{"compound": "Pd2TiTe3", "space_group": "P21/m", "method": "r2SCAN+rVV10", "electrons per atom (filled shells, Te 5p)": 4.2, "band centre from the Fermi level (filled shells, Te 5p) [eV]": -2.99}
{"compound": "La3RhAg2", "space_group": "Cmmm", "method": "r2SCAN", "electrons per atom (filled shells, La 5d)": 2.2, "band centre from the Fermi level (filled shells, La 5d) [eV]": -1.93, "electrons per atom (filled shells, La 4f)": 0.2, "band centre from the Fermi level (filled shells, La 4f) [eV]": -1.70, "electrons per atom (filled shells, Rh 4d)": 8.3, "band centre from the Fermi level (filled shells, Rh 4d) [eV]": -2.35}
{"compound": "Bi2Sn2Te5", "space_group": "P-3m1", "method": "r2SCAN+rVV10", "electrons per atom (filled shells, Te 5s)": 1.8, "band centre from the valence band top (filled shells, Te 5s) [eV]": -11.20, "electrons per atom (filled shells, Te 5p)": 4.3, "band centre from the valence band top (filled shells, Te 5p) [eV]": -2.68}
{"compound": "Ba3SrAm2Ir2O12", "space_group": "P-4", "method": "r2SCAN", "electrons per atom (filled shells, Ba 5p)": 5.9, "band centre from the Fermi level (filled shells, Ba 5p) [eV]": -12.48, "electrons per atom (filled shells, Am 6d)": 1.5, "band centre from the Fermi level (filled shells, Am 6d) [eV]": -4.27, "electrons per atom (filled shells, Am 5f)": 6.1, "band centre from the Fermi level (filled shells, Am 5f) [eV]": -1.46}